DFT results

transition-state theory on r2SCAN+rVV10 run on pristine W(110), tetrakis(dimethylamido)hafnium adsorbed on a full inhibitor layer of tris(dimethylamino)(methyl)silane (bound by SiMe(NMe2)3 → SiC5H15N2* + C2H6N*; 1.3 per nm²), 1.48 nm² slab cell, gas phase at 10 Pa (remark: not checked against measurements; the inhibitors move aside, over an unknown barrier; with estimated vibrations) finished: common logarithm of the fraction of sites occupied by the intact molecule at equilibrium at 250 °C, disregarding reactions = -7.1
transition-state theory on optB88-vdW//r2SCAN+rVV10 run on clean (100) surface of TiN, Mo(CO)6 adsorbed on a full inhibitor layer of methanesulfonic acid (bound by MeSO3H → CH3SO3* + ½ H2; 5.6 per nm²), less one molecule per cell,, 1.78 nm² slab cell, gas phase at 10 Pa (remark: not checked against measurements; with estimated vibrations) finished: common logarithm of the fraction of sites occupied by the intact molecule at equilibrium at 250 °C, disregarding reactions = -3.8
transition-state theory on rev-vdW-DF2//r2SCAN+rVV10 run on dehydrated a-SiO2 (1.4 free OH nm⁻², strained and exposed Si), tetrakis(dimethylamido)hafnium adsorbed on a full inhibitor layer of aniline (bound by aniline → C6H6N* + H*; 1.4 per nm²), 1.45 nm² slab cell, gas phase at 10 Pa (remark: not checked against measurements; one patch of a glass that a learned potential made; the slab has a lower form; with estimated vibrations) finished: common logarithm of the fraction of sites occupied by the intact molecule at equilibrium at 250 °C, disregarding reactions = -3.7
transition-state theory on r2SCAN+rVV10 run on amorphous HfO2 with 6.7 OH per nm², H2O adsorbed on a full inhibitor layer of trimethoxy(phenyl)silane (bound by SiPh(OMe)3 + H* → SiC8H11O2* + CH4O; 2.5 per nm²), 1.19 nm² cell, gas at 10 Pa (remark: this method missed its lab check on layers' densities and losses; one patch of a glass that a learned potential made) finished: common logarithm of the fraction of sites occupied by the intact molecule at equilibrium at 250 °C, disregarding reactions = -5.1
transition-state theory on r2SCAN+rVV10 run on pristine Ru(0001), (tert-butylimido)tris(dimethylamido)tantalum adsorbed on a full inhibitor layer of (dimethylamino)trimethylsilane (bound by SiMe3(NMe2) → SiC5H14N* + ½ H2; 1.9 per nm²), 1.57 nm² slab cell, gas phase at 10 Pa (remark: not checked against measurements; with estimated vibrations) finished: common logarithm of the fraction of sites occupied by the intact molecule at equilibrium at 250 °C, disregarding reactions = -9.4
transition-state theory on optB88-vdW//r2SCAN+rVV10 run on bare Cu(111), (1-ethyl-1,4-cyclohexadiene)(ethylbenzene)ruthenium adsorbed on a full inhibitor layer of 3-hexyne (bound by hexyne → C6H9* + ½ H2; 2.7 per nm²), less one molecule per cell,, 1.48 nm² cell, gas at 10 Pa (remark: not checked against measurements; with estimated vibrations) finished: common logarithm of the fraction of sites occupied by the intact molecule at equilibrium at 250 °C, disregarding reactions = -3.8